Simulation summary

Cs$_2$Li$_{14}$Pb$_3$O$_{14}$ (Immm, orthorhombic), positive charge carriers (holes) by r²SCAN with spin–orbit coupling -> Seebeck coefficient at 900 K (doping 1e+18 per cm³) 854 μV/K, Seebeck coefficient at 900 K (doping 1e+19 per cm³) 656 μV/K, Seebeck coefficient at 900 K (doping 1e+20 per cm³) 458 μV/K, Seebeck coefficient at 900 K (doping 1e+21 per cm³) 263 μV/K
CoCr(BO3)2 (R-3) by HSE06 hybrid DFT -> electronic permittivity 4.55, refractive index 2.13, birefringence 0.102, reflectance below the gap 0.131, electronic polarisability 10.7 Å³ per formula unit
BaV$_3$O$_8$ (P$\bar{1}$, triclinic) by r²SCAN+U -> rms displacement along one axis at 0 K (Ba) 0.045 Å, rms displacement along one axis at 0 K (V) 0.041 Å, rms displacement along one axis at 0 K (O) 0.062 Å
PdSe$_6$Br$_2$ (P$\bar{1}$, triclinic) by HSE06 hybrid DFT -> electronic permittivity 6.86, refractive index 2.62, birefringence 0.739, reflectance below the gap 0.200, electronic polarisability 37.9 Å³ per formula unit
Cd2OTe (I-42d), at 300 K by r2SCAN meta-GGA -> cubic forces at classical thermal displacements percent of harmonic 26, four phonon percent of heat carrying phonons scattering 17, tunnelling percent of conductivity 4
marcasite-type RuSb$_2$ by HSE06 with spin–orbit coupling -> undoped Seebeck coefficient (a, 300 K) 108 μV/K, undoped Seebeck coefficient (a, 600 K) 94 μV/K, undoped Seebeck coefficient (a, 900 K) 86 μV/K, undoped Seebeck coefficient (b, 300 K) 685 μV/K, undoped Seebeck coefficient (b, 600 K) 449 μV/K, undoped Seebeck coefficient (b, 900 K) 368 μV/K
ilmenite-type ZnSnO3 (R-3) by r2SCAN meta-GGA -> nearest neighbours (Zn–O) 2.03 Å, nearest neighbours (Sn–O) 2.04 Å
MnSn(PO4)2 (P21/m), at 300 K by r²SCAN+U -> frequency below which heat is carried in 100 nm grains (50%) 70 cm-1, frequency below which heat is carried in 100 nm grains (90%) 169 cm-1
YSnF$_7$ (P2$_1$/c, monoclinic), at 300 kelvin by r2SCAN meta-GGA -> frequency below which heat is carried (50%) 44 cm-1, frequency below which heat is carried (90%) 159 cm-1
monoclinic BaBiO$_3$ (C2/m, monoclinic), positive charge carriers (holes) by HSE06 with spin–orbit coupling -> Seebeck coefficient at 600 K (doping 1e+18 per cm³) 532 μV/K, Seebeck coefficient at 600 K (doping 1e+19 per cm³) 489 μV/K, Seebeck coefficient at 600 K (doping 1e+20 per cm³) 293 μV/K, Seebeck coefficient at 600 K (doping 1e+21 per cm³) 102 μV/K
Zn$_2$CrF$_6$ (P2$_1$/c, monoclinic) by r²SCAN+U and HSE06 -> strongest infrared line 368 cm-1, strongest infrared line's intensity 380 km/mol, total infrared intensity 1993 km/mol, highest polar longitudinal frequency 558 cm-1
MgSiAsP (Cc) by r²SCAN with spin–orbit coupling -> undoped Seebeck coefficient (900 K) -386 μV/K
cubic ZnIn$_2$S$_4$, electron transport by HSE06 with spin–orbit coupling -> Seebeck coefficient at 300 K (doping 1e+18 per cm³) -256 μV/K, Seebeck coefficient at 300 K (doping 1e+19 per cm³) -97 μV/K, Seebeck coefficient at 300 K (doping 1e+20 per cm³) -64 μV/K
In$_3$AlP$_4$ (P$\bar{4}$3m, cubic) by r2SCAN meta-GGA -> band edge's slope at 300 K (valence edge at a fixed lattice) 0.15 meV/K, band edge's zero point shift (valence edge at a fixed lattice) 34 meV, band edge's shift at 300 K (valence edge at a fixed lattice) 65 meV
GaAl2N3 (Cm) by r2SCAN meta-GGA -> largest Pockels coefficient 1.65 pm/V, largest n3r 16.7 pm/V, largest n3r over the permittivity along the field 1.76 pm/V
Cd2Os(CN)6 (P-31m), electrons by r²SCAN with spin–orbit coupling -> Seebeck coefficient at 300 K (doping 1e+18 per cm³) -446 μV/K, Seebeck coefficient at 300 K (doping 1e+19 per cm³) -253 μV/K, Seebeck coefficient at 300 K (doping 1e+20 per cm³) -96 μV/K, Seebeck coefficient at 300 K (doping 1e+21 per cm³) -71 μV/K